First-principles data

DFT (PBEsol) gives W$_2$MoN$_3$ (R3, #146) (+0.8% (0001) biaxial strain) a calculated E$_g$ of 0.00 eV.

DFT (PBEsol) gives In$_3$AlN$_4$ (Pm, #6) (+0.75% (100) biaxial strain) a V/N of 14.2 Å³/atom.

DFT (PBE) gives Mg$_2$PbSbBr$_3$ (P4/mmm, #123) a formation energy from the elements of -0.90 eV atom⁻¹.

DFT (PBEsol) predicts that RbLiTa$_2$O$_6$ (Pmm2, #25) (uniaxial [100] strain of -1%) has a longest center-to-vertex distance in the Li coordination polyhedron of 2.079 Å and a strain averaged over the two transverse directions of 0.248 %.